Calculated properties

Q: What does r2SCAN give for the (0001) surface plane of La-Ni-Rh compound LaNi2Rh3 in P6/mmm (LaNi2 termination above 3 Rh)?
A: The work function is 3.78 eV.

Task: estimate the r2SCAN result for the (0001) surface plane of La-Au-In compound LaAuIn in P-62m (Au2In3 termination above La3Au).
Answer: work function 4.34 eV

Task: estimate the r2SCAN result for the (1 1 1) surface plane of Heusler ScPd2Pb (half a plane of Pb termination above Pd).
Answer: work function 4.48 eV

Q: What does r2SCAN give for the (1 0 -1) surface plane of Pd-Pt-Zn compound PdPtZn in Pm (Zn termination above Pd)?
A: The work function is 4.53 eV.

Task: estimate the r2SCAN result for the (1 1 0) surface plane of yttrium copper oxide YCu7O12 in Im-3 (half a plane of O termination above O).
Answer: work function 5.91 eV

Task: estimate the r2SCAN result for the (2 1 1) surface plane of CuAl2-type Ta2Ni (Ni termination above Ta).
Answer: work function 4.45 eV

Task: estimate the r2SCAN result for the (10-10) surface of ScMgAu2Zn2 in P-3m1 (ending in half a plane of AuZn over AuZn).
Answer: work function 4.32 eV

Task: estimate the r2SCAN result for the (0 1 0) surface plane of Ca-Ga-Al compound Ca3Ga3Al2 in Cmcm (2 Ca termination above 2 Ga).
Answer: work function 2.93 eV